First-principles data

crystal  symmetry  functional  ⟨d$_{NN}$⟩ (P site, 4-fold coordination) [angstrom]
OsRuP$_4$  P2/m, monoclinic  r²SCAN  2.337